Computed values

When Mn₅Na₄O₁₂ (P3̄) is calculated with PBE+U, the ΔHf is -1.8 eV/atom. We ran LAK on Ti₄CN₃ (C2/m) (remark: doubtful: it includes the strain energy of another functional's geometry) and found that its ΔHf is -1.6 eV/atom. We ran LAK on Nb₃HfO₈ (C222) (remark: doubtful: it includes the strain energy of another functional's geometry) and found that its ΔHf is -2.9 eV/atom. When HfTiN2 (P-6m2) is calculated with LDA (remark: doubtful: it includes the strain energy of another functional's geometry), the ΔHf is -2.1 eV/atom. We ran PET-OMat-S (machine-learned potential) on PbSiSb₂ (R3m) and found that its ΔHf is 0.3 eV/atom. When Gd2IrGe3 (P63/mmc) is calculated with PBE+U, the ΔHf is -0.8 eV/atom. We ran vdW-DF-C09 on Sn₄Cu₂NiPd (P3̄m1) and found that its ΔHf is -0.2 eV/atom. We ran SevenNet-l3i5 (machine-learned potential) on TiNbC (P3m1) and found that its ΔHf is -0.6 eV/atom.